First-principles data

formula & space group & functional & L* & CIE a* & CIELAB b* & C*$_{ab}$ \\
\hline
Sc$_{3}$Ru$_{2}$Zn intermetallic & #164 & r2SCAN & 74 & 0.00 & 4 & 4 \\
SrPd$_{2}$CuGa$_{4}$ intermetallic & #166 & r2SCAN & 83 & -2 & 16 & 16 \\
strontium iridium oxide (Sr$_{2}$Ir$_{2}$O$_{7}$) & #227 & r2SCAN & 35 & 11 & -15 & 18 \\
B20 iron germanide & #198 & r2SCAN & 76 & 1 & 1 & 1 \\
Zr2O & P-3m1 & r2SCAN & 77 & 1 & 5 & 5 \\
Sr$_{3}$Cu$_{4}$Ga$_{2}$ intermetallic & #12 & r2SCAN & 83 & -2 & 5 & 6 \\
Rh4IrPt4 & I4/mmm & r2SCAN & 91 & 0.00 & 3 & 3 \\
YRhCuAu intermetallic & #47 & r2SCAN & 81 & 0.00 & 1 & 1 \\
Ce$_{2}$Ir$_{3}$Be intermetallic & #166 & r2SCAN & 81 & 1 & 1 & 2 \\
lanthanum cobalt phosphide (LaCo$_{2}$P$_{2}$) & #129 & r2SCAN & 72 & 1 & 7 & 7 \\
Mg4PtGa3 & Pmm2 & r2SCAN & 88 & 0.00 & 5 & 5 \\
BaSr$_{2}$GeO & #123 & r2SCAN+rVV10 & 67 & 0.00 & -1 & 1 \\